tricopper silicide (Cu3Si) (Pmmn, No. 59), neutral copper-on-silicon antisite defect, supercell of 32 atoms by r2SCAN+D3(BJ) => average DOS within approximately ±0.4 eV of the Fermi level 0.271 states/eV per atom
B4BiK2O12P (P-1, No. 2) by HSE06 => energy of mixing ΔE_mix (reference states: KB2BiO6 and KB2PO6, both in space group R-3) 25.37 meV/atom
TiW2NbO8 (Cmmm), (100) surface, 10.1 Å film by MS1 => average DOS within approximately ±0.2 eV of the Fermi level 0.300 states/eV per atom
vanadium titanium oxide (V2Ti2O7) (C2/m, No. 12), (010) surface plane, 8.6 Å thick film by HSE06 (remark: doubtful: it includes the strain energy of another functional's geometry) => surface energy per unit area 1.1 J/m^2